Calculated properties

Ca3Mg3In2 (P-62m, No. 189) was studied in PBEsol, where its bulk modulus K equals 32 GPa.
The (110) surface of Au3Cu2Ge (P4/mmm) (8.8 Å film) was studied in PBEsol, where its calculated band-gap energy equals 0.00 eV.